## melt-quenched amorphous InGaZnO₄ (quench rate 270 K/ps), O atom (bonded to 1 In, 1 Ga and 1 Zn; 2.58 Å from the defect) at interstitial H (charge -1; as H on metal; nearest metals Zn at 1.6 Å, In at 1.8 Å, Zn at 3.0 Å, Ga at 3.2 Å and In at 3.3 Å)
r2SCAN results
remark: not checked against measurements; a learned potential made the glass; usually not the lowest form at this charge; includes a lasting rearrangement of the glass; without the cell's charged background, about 0.2 eV higher per unit of positive charge; with the core hole its sign may differ
initial-state O 1s core-level binding energy shift relative to the O average in the defect-free film: -0.38 eV
change in the atom's initial-state O 1s binding energy on introducing the defect: -0.03 eV